Crystal, System, Method, Remark, Formation energy (q = 0) [eV], Formation energy (q = -1) [eV]
Ga on Si's site near the interface of SiO2 on the polar faces of Al0.25Ga0.75N, "1.2 Å into the amorphous SiO2 from interface 2, the N face, (000-1), of Al0.25Ga0.75N against SiO2, at a site bonded to 1 N + 3 O, Fermi level at the VBM of Al0.25Ga0.75N, against α-Ga and Si", HISS, one site in one model; a hybrid's energy for a metal is a doubtful reference; not checked against measurements, 4.15, 5.23